First-principles data

Calculations on InTlYCsI$_6$ (space group R3) with LDA (remark: doubtful: it includes the strain energy of another functional's geometry) yield an energy of mixing ΔE$_{mix}$ (reference states: CsYTl$_2$I$_6$ and CsYIn$_2$I$_6$, both in space group R3) of -1.526 meV per atom.